DFT results

Crystal  Symmetry  System  Theory  Remark  Result
zirconium(IV) carbide  Fm-3m  solute Si atoms, element-rich limits at μi = μi(pure element) or where a vacancy formation energy reaches zero, other compounds neglected  r2SCAN  this method missed its lab check  equilibrium Ea for C-vacancy-assisted diffusion from the ground-state site, Zr-rich 2.53 eV; equilibrium Ea for C-vacancy-assisted diffusion from the ground-state site, C-rich 3.67 eV
tungsten monocarbide  P-6m2  solute Pt atoms, element-rich limits at μi = μi(pure element) or where a vacancy formation energy reaches zero, other compounds neglected  optB86b-vdW on r²SCAN geometries  the same calculation in r2SCAN missed its lab check; this route is in doubt  equilibrium Ea for C-vacancy-assisted diffusion from the ground-state site, W-rich 9.24 eV; equilibrium Ea for C-vacancy-assisted diffusion from the ground-state site, C-rich 10.71 eV